First-principles data

CuMn(CO3)2 (space group P21/c) | r2SCAN+U | bulk modulus K: 108 GPa
Sc2CO (space group R-3m) | DFT-r2SCAN | E_form: -2.1 eV atom⁻¹
TiVO4 (space group Amm2), double counting: following, bands: r2scan, kelvin: 600 | r2SCAN+DMFT at 600 K | share of the density of states projected onto magnetic ions at the poorer edge of that gap: 76 %
Mg2HfCrC2N2 (space group P63/mmc) | DFT-r2SCAN | largest local moment: 1.16 Bohr magnetons | μ0M: 0.00 T | absolute spin polarisation at the Fermi level: 0.00 % | energetic preference for ferromagnetism over the lowest-lying alternative ordering: -152 meV per magnetic atom